- cubic LiAu2Al in #225, in the unit cell of ZrAu2Al: PET-OMAD-S (machine-learned potential) shear modulus (Hill average) 17.06 GPa, Young's modulus (Hill average) 45.27 GPa, elastic constant C11 55.99 GPa, elastic constant C12 37.27 GPa, elastic constant C44 25.49 GPa, Poisson's ratio (Hill average) 0.327
- trigonal ordered In0.5Ga0.5P in #156, (0001) in-plane biaxial strain of +3%: GLLB-SC hole mass (harmonic mean over directions) 0.247 m_e
- AgTlS2 in R-3m: rMS-RPBEl (remark: doubtful: it includes the strain energy of another functional's geometry) energy of formation 0.07 eV per atom
- tetragonal Mn3FeNi4 in #139: DFT (PBEsol) largest spin moment on one atom 3.264 μB
- RhCu2Al4 in Cmmm: DFT (r2SCAN) volume 14.2 Å³ per atom
- tetragonal Cu2In2O2SSe in #99: rev-vdW-DF2 volume 15.7 Å³ per atom
- rhombohedral Ta6Al7 in #166, -3% uniaxial deformation along [11-20], cell otherwise fixed: DFT (r2SCAN) mean distance to the nearest neighbour 2.604 Å, shortest distance from Al to its first shell of neighbours 2.456 Å, longest distance from Al to its first shell of neighbours 3.033 Å
- orthorhombic Ag6Pd2Sn3Sb in #25: DFT (PBEsol) theoretical band gap 0.00 eV
- orthorhombic ordered Ba2.5Sr0.5Ti2O7 in #38, P = 4.5 GPa: rigid-ion Morse (force field) volume 13.6 Å³ per atom
- tetragonal NiCo3 in #123: MACE-MPA-0 (machine-learned potential) lowest optical phonon at the zone centre (negative if imaginary) 119.9 cm⁻¹
- Hf5In3 in Cmmm: DFT (r2SCAN) density of states within about 0.2 eV of the Fermi level 0.667 states/eV per atom
- rhombohedral Ga4Al3P6As in #160, (10-10) in-plane biaxial strain of -1%: DFT (PBEsol) mean electron mass 0.36 electron masses
- trigonal H2CoO2 in #164: DFT (LDA) theoretical band gap 0.00 eV
- tetragonal Pu2Au2In in #127: PET-OMat-S (machine-learned potential) (remark: not the ground state) volume 24.9 Å³ per atom
- tetragonal Au2ZnO4 in #88: DFT (r2SCAN) volume 12.0 Å³ per atom
- monoclinic Ag3ZrSe4 in #7: vdW-DF3-opt1 (remark: doubtful: it includes the strain energy of another functional's geometry) energy relative to the Fmm2 order 3.438 meV/atom
- tetragonal RbCdCl2Br in #123: DFT (PBEsol) hole mass (harmonic mean over directions) 0.506 m_e, shear modulus (Hill average) 13.96 GPa, Young's modulus (Hill average) 36.76 GPa, elastic constant C11 62.92 GPa, elastic constant C12 20.90 GPa
- orthorhombic Mg2Pt4B in #65, P = 9 GPa: PET-OMAD-S (machine-learned potential) volume 14.0 Å³ per atom
- monoclinic Sr4CrFeO6 in #12: hybrid DFT (HSE06) theoretical band gap 1.81 eV
- orthorhombic VRuCoNi in #47: AM05 energy of formation -0.17 eV per atom
- hexagonal CaCuBi in #194: PET-OMat-S (machine-learned potential) volume 25.1 Å³ per atom
- hexagonal PtTe in #194: DFT (r2SCAN) density 12.25 g/cm³, mean distance to the nearest neighbour 2.816 Å, lattice constant a 4.240 Å, lattice constant c 5.620 Å, mean distance from the Pt site to its 6 nearest neighbours 2.818 Å [experiment: a = 4.138, c = 5.461 Å (NiAs type)]
- cubic GeC2N4 in #224: PET-OMat-S (machine-learned potential) volume 23.6 Å³ per atom
- tetragonal CoPtAg2Al4 in #99: vdW-DF-cx net moment 0.06 μB per atom